Simulation summary

Calculations on the removal of one surface atom as HfCl4(g) on initially bare amorphous HfO2, after adsorbing 7.5 HCl per nm² (1.20 nm² cell) with rev-vdW-DF2//r²SCAN+rVV10 (remark: not checked against measurements; a rebuilt layer, which a real surface needn't reach; an upper bound; one patch of a glass that a learned potential made) yield a ΔE_removal at the most favorable site found, with any ligands drawn from the surface of 0.93 eV.
Calculations on the removal of one surface atom as ZnF2(g) on surface-fluorinated wurtzite ZnO(0001) bearing 5.6 × 10¹⁴ bridging F/cm², after adsorption of 7.4 × 10¹⁴ HF molecules/cm² (1.08 nm² cell) with rev-vdW-DF2//r²SCAN+rVV10 (remark: not checked against measurements; a rebuilt layer, which a real surface needn't reach; an upper bound; the polar slab has an unscreened field) yield a ΔE_removal at the most favorable site found, with any ligands drawn from the surface of 2.87 eV.